{"formula": "chalcopyrite AgGaTe₂", "xc": "r2SCAN+rVV10", "mean linear thermal expansivity at 100 K [ppm/K]": 4.6, "mean linear thermal expansivity at 200 K [ppm/K]": 6.8, "mean linear thermal expansivity at 300 K [ppm/K]": 7.4, "mean linear thermal expansivity at 400 K [ppm/K]": 7.6, "mean linear thermal expansivity at 500 K [ppm/K]": 7.7, "mean linear thermal expansivity at 700 K [ppm/K]": 7.8, "experimental value": "linear thermal expansion coefficient 9.12 10⁻⁶/K (chalcopyrite, 301 K, average over axes, X-ray powder diffraction)"}
{"formula": "SrTaSbO₆", "sg": "P3̄1c, trigonal", "xc": "r2SCAN", "formation energy from the elements [eV per atom]": -2.6}
{"formula": "Ti₃AlC₄", "sg": "Pm3̄m, cubic", "xc": "r2SCAN", "mean linear CTE at 300 K [ppm/K]": 7.3, "mean coefficient of linear thermal expansion from 300 to 1000 K [ppm/K]": 9.0, "α_L (full QHA, 300 K) [ppm/K]": 7.5, "average Gruneisen parameter at 300 K": 1.76, "(∂P/∂T)_V at 300 K [MPa/K]": 5.2, "volumetric expansion from zero-point vibrations relative to the static lattice [% of volume]": 0.83}
{"formula": "MoP", "sg": "Pnma, orthorhombic", "xc": "r2SCAN", "ħω_p [eV]": 3.5, "root-mean-square Fermi velocity [×10⁶ m/s]": 0.38, "Allen–Dynes logarithmically averaged phonon energy [meV]": 24, "ħω̄_2 [meV]": 27, "product λ⟨ω²⟩ of electron-phonon coupling strength and mean-square phonon energy [meV²]": 340, "median phonon energy weighted by α²F(ω)/ω [meV]": 23}
{"formula": "AgCdAlTe₃", "sg": "Cm, monoclinic", "xc": "r2SCAN and r2SCAN+rVV10", "remark": "signs depend on the cell's orientation", "r23 Pockels coefficient [pm/V]": -1.75, "r51 Pockels coefficient [pm/V]": 1.61, "r42 Pockels coefficient [pm/V]": -1.58, "r13 Pockels coefficient [pm/V]": 1.18}
{"formula": "GaRhF₆", "sg": "R3̄, rhombohedral", "case": "electron carriers", "xc": "HSE06 + spin-orbit coupling", "maximum power factor per unit relaxation time (PF/τ) at 300 K [×10¹⁰ W/(m K² s)]": 18, "maximum power factor per unit relaxation time (PF/τ) at 600 K [×10¹⁰ W/(m K² s)]": 36, "maximum power factor per unit relaxation time (PF/τ) at 900 K [×10¹⁰ W/(m K² s)]": 43}
{"formula": "C2H6KN4O4P", "sg": "Fdd2", "case": "holes", "xc": "HSE06 + spin-orbit coupling", "remark": "The holes are so heavy that they may hop rather than move in bands, which the calculation assumes", "Seebeck coefficient at 300 K and a carrier concentration of 1e+18 cm⁻³ [uV/K]": 783, "Seebeck coefficient at 300 K and a carrier concentration of 1e+19 cm⁻³ [uV/K]": 584, "Seebeck coefficient at 300 K and a carrier concentration of 1e+20 cm⁻³ [uV/K]": 386, "Seebeck coefficient at 300 K and a carrier concentration of 1e+21 cm⁻³ [uV/K]": 187}
{"formula": "C₁₂H₂₄MgO₂", "sg": "P1̄, triclinic", "case": "valence-band holes", "xc": "r2SCAN + spin-orbit coupling", "remark": "The holes are so heavy that they may hop rather than move in bands, which the calculation assumes", "Seebeck coefficient at 600 K and a carrier concentration of 1e+18 cm⁻³ [uV/K]": 698, "Seebeck coefficient at 600 K and a carrier concentration of 1e+19 cm⁻³ [uV/K]": 500, "Seebeck coefficient at 600 K and a carrier concentration of 1e+20 cm⁻³ [uV/K]": 299, "Seebeck coefficient at 600 K and a carrier concentration of 1e+21 cm⁻³ [uV/K]": 76}
{"formula": "MnSn₅Se₆", "sg": "C2/m, monoclinic", "xc": "HSE06", "ε_inf": 22.0, "RI": 4.69, "optical birefringence": 0.189, "sub-bandgap reflectance": 0.420, "α_e [Å³ per formula unit]": 64.7}
{"formula": "BaCu(SeO₃)₂", "sg": "C2/c, monoclinic", "xc": "r2SCAN", "formation energy from the elements [eV per atom]": -1.4}
{"formula": "KIO₂F₂", "sg": "Pca2₁, orthorhombic", "xc": "r2SCAN", "maximum longitudinal piezoelectric coefficient e_33* [C m⁻²]": 0.56, "highest longitudinal piezoelectric charge constant d [pC/N]": 24.9, "highest piezoelectric d constant for shear deformation [pC/N]": 28.9, "absolute value of the hydrostatic piezoelectric charge coefficient [pC/N]": 12.7, "maximum longitudinal piezoelectric voltage coefficient [mV m/N]": 415, "largest squared thickness coupling factor [%]": 14.7}
{"formula": "Ti₃Nb₂C₄", "sg": "C2/m, monoclinic", "xc": "r2SCAN", "formation energy from the elements [eV per atom]": -0.9}